AuLi5N2 (C2/m) was studied in r²SCAN, where its mass per unit volume equals 4.81 g/cc, its energy relative to competing phases equals 17 meV atom⁻¹ and its atomisation energy per atom equals 3.05 eV atom⁻¹.
Within r2SCAN+D3, averaged at 300 K, β-Br3Sb is found to have a mean hole effective mass m_h* of 1.902 m_0.
Mo2Te6W (R3m) was studied in optB88-vdW, where its total magnetic moment per atom equals 0.00 μ_B/atom.
Within r²SCAN, BaBi4Sb3 (Pm-3m) is found to have a mass per unit volume of 7.80 g/cc, an energy relative to competing phases of 266 meV atom⁻¹, an atomisation energy per atom of 2.43 eV atom⁻¹ and a density of states at the Fermi level of 0.75 per eV per atom.
MgO8Ta2Zr (C2/c) was studied in HSE, where its computed minimum direct energy gap equals 5.86 eV.
Within r²SCAN, Ni5P4Ti3 (Pm) is found to have a ΔE_f of -0.97 eV atom⁻¹.
Within r2SCAN+rVV10 with independent particles and HSE06's gap, Cs2Te3 (Cmc21) is found to have an ion-clamped dielectric constant within the independent-particle approximation (IPA) of 7.52, a spread of the absorption onset energy E_onset between polarisations of 0.38 eV, a theoretical maximum solar cell efficiency for a film 500 nm thick of 29.3 % and an α at λ = 589 nm of 23.06 per μm.
BeF6K2Mg (Fm-3m) was studied in r²SCAN, where its ΔE_f equals -3.36 eV atom⁻¹.